DFT results

| crystal | space group | case | method | remark | result |
|---|---|---|---|---|---|
| silicon(IV) selenide (SiSe₂) | P2₁/c, monoclinic | Re-on-Si substitution (site 2 of 2), on 1 of 8 sublattice sites | vdW-DF-cx | - | net spin moment of the cell 1 μB; largest spin moment on one atom 0.645 μB |
| HfTa₄Si₃ | I4/mcm, tetragonal | - | HSE12s | - | calculated band gap 0.00 eV |
| tetragonal ZnV₂O₄ | - | - | PBEsol+DMFT | not the ground state | largest lasting moment of a d shell in the paramagnet 1.915 μB; largest instantaneous moment of a d shell 2.138 μB |
| Ti6IrBi | Pm-3 | Cu substituting for Ir, 1 in 4 | DFT-HSE06 | - | density of states within about 0.4 eV of the Fermi level 0.640 states/eV per atom |
| SrMgS₂O₈ | R-3, rhombohedral | F-on-O substitution (3-fold site), on 1 of 24 sublattice sites | DFT-r2SCAN | - | substitution energy 1.18 eV |
| WMo₃ReS₁₀ | Cm, monoclinic | ultrathin sheet, 1L | rVV10 | - | work function 4.33 eV |
| CrSiTe3 | R-3 | sheet, 1 layer | DFT (LDA) | doubtful: the k-points may have missed a band edge, or a crossing of bands | electron affinity 4.64 eV |
| La2AgSn2 | P4/mbm | (100) surface, 15.2 Å film | DFT-r2SCAN | - | mean distance to the nearest neighbour 3.063 Å; distance between the film's outermost nuclei 14.32 Å; shortest distance between two atoms 2.870 Å |
| Ag4In4Te7Se | P1 | - | MS0 | doubtful: it includes the strain energy of another functional's geometry | formation energy -0.27 eV/atom |
| ordered W₀.₇₅Mo₀.₂₅S₁.₂₅Te₀.₇₅ | P3m1, trigonal | - | DFT-HSE06 | - | calculated gap between filled and empty levels 0.043 eV |
| MoW2O8 | Amm2 | V substituting for W (7-fold site), 1 in 6 | DFT-PBEsol | - | substitution energy -0.52 eV |
| Nb₁₀Sn₇ | P-31m, trigonal | neutral O at an interstitial site, cell size N_atoms = 34 | DFT (LDA) | - | density of states within about 0.4 eV of the Fermi level 0.674 states/eV per atom |